Crystal  Symmetry  Theory  Density of states within about 0.4 eV of the Fermi energy [states/eV per atom]
TiAu6Al6  Immm  vdW-DF-cx  0.396